Computed values

compound & space group & experiment & functional & remark & formation energy [eV per atom] \\
\hline
LaScO3 & I4/mcm & - & MACE-MPA-0 (machine-learned potential) & - & -3.6 \\
Cs2CuInBr6 & P4/mmm & - & DFT-PBEsol & - & -1.2 \\
InRuSn4 & I4/mcm & - & DFT (r2SCAN) & - & 0.0 \\
In8N5As3 & Pm & - & DFT-PBE & - & 0.1 \\
In2Si2O7 (indium disilicate) & C2/m & - & DFT (LDA) & doubtful: it includes the strain energy of another functional's geometry & -2.6 \\
NaLiBi2O6 & Cmmm & - & DFT (r2SCAN) & doubtful: it includes the strain energy of another functional's geometry & -1.2 \\
InGaAlAs3 & P3m1 & - & PBE+D3 & - & -0.3 \\
PdAl & R-3m & PdAl (phase not stated): formation enthalpy -180 kJ/mol & SCAN & doubtful: it includes the strain energy of another functional's geometry & -0.8 \\
PbCaF4 & R-3m & - & DFT (LDA) & doubtful: it includes the strain energy of another functional's geometry & -3.3 \\
CdIn2Se4 (cadmium indium selenide) & I-42m & - & LAK & doubtful: it includes the strain energy of another functional's geometry & -0.8 \\
Zn3Al2SnO8 & Cm & - & MACE-MPA-0 (machine-learned potential) & - & -2.2 \\
WMoS2Se2 & P-6m2 & - & PBE+D3(BJ) & - & -0.8 \\
LiAlHf2O6 & P4/mmm & - & WC & doubtful: it includes the strain energy of another functional's geometry & -2.4 \\
ScTaIn2As2 & F222 & - & PBE+SOC & doubtful: it includes the strain energy of another functional's geometry & -0.2 \\
HfZr3Si2Ge2 & Pm & - & DFT-PBE & - & -0.8 \\
Hf2S2SeTe & P3m1 & - & PBE+D3(BJ) & - & -1.4 \\